Computed values

Crystal & Case & Theory & Remark & Desorption energy of the gaseous reaction product [eV] \\
\hline
hydroxylated α-quartz SiO2(0001) with 9.7 geminal silanols per nm² & etch step (*O)2SiF(OH) + HF(g) + HF(g) → (*O)SiF2(OH) + *OH + HF(g) (HF breaking the Si-O back bond, with a second HF as the proton's relay), 1.44 nm² cell & rev-vdW-DF2//r²SCAN+rVV10 & not checked against measurements; a better way to the gas may need less & 0.50 \\